Computed values

Q: What does vdW-DF give for FeN4 (iron tetranitride) (#2) (-3% biaxial strain in the (001) plane)?
A: The net magnetic moment is 0.02 μB/atom.

Q: What does GGA-PBEsol give for ZrTe (P4/nmm)?
A: The density of states within about 0.4 eV of the Fermi level is 0.531 states/eV per atom and the highest zone-centre vibration of the computed cell is 208.3 cm⁻¹.